Calculated properties

formula; symmetry; functional; net magnetization μ₀M with unconstrained spin directions [T]; net moment per magnetic atom from an unconstrained noncollinear calculation [μ_B]
RhSc3FeCu3O9; P3m1, No. 156; r²SCAN+U; 0.00; 0.00